{"formula": "Ca3Pd2O6", "sg": "C2/c, #15", "case": "gap: HSE06, wavelength: 193, period: 100, width: 30, height: 150", "xc": "an index that was given by hand", "remark": "with an index that was given by hand", "wire-grid polarizer extinction ratio at 193 nm [dB]": 49.6, "wire-grid polarizer transmittance at 193 nm [%]": 27, "refractive index n of the film at 193 nm": 2.21, "thin-film extinction coefficient (k) at λ = 193 nm": 1.21}